{"compound": "Si(100)-(2×1), with one H on each dimer atom versus methylated amorphous SiO2 (a model of SiOCH), with 2.8 Si-CH3 and 1.4 OH per nm²", "system": "initial uptake of Si2Cl6 after the inhibitor (dimethylamino)trimethylsilane (100 Pa; a layer with a one-molecule gap in each cell wherever it stays, which leaves SiOCH with none), precursor at 10 Pa", "method": "transition-state theory on optB88-vdW//r2SCAN+rVV10 (no better than guessing on published processes)", "remark": "r2SCAN+rVV10 missed its lab check on sticking probabilities; first steps on ideal surfaces, not a film's selectivity; one patch of a glass that a learned potential made; the limits are for a further step that takes 1 s or no time; the slab may have a lower form; this approach missed its lab check on selectivity", "lower limit of log10 of the uptake rate on H-terminated Si over that on SiOCH (250 °C)": -8.2, "lower limit of log10 of the uptake rate on H-terminated Si over that on SiOCH (400 °C)": -6.1, "lower limit of log10 of the uptake rate on H-terminated Si over that on SiOCH (550 °C)": -4.7, "upper limit of log10 of the uptake rate on H-terminated Si over that on SiOCH (250 °C)": -4.9, "upper limit of log10 of the uptake rate on H-terminated Si over that on SiOCH (400 °C)": -3.5, "upper limit of log10 of the uptake rate on H-terminated Si over that on SiOCH (550 °C)": -2.6}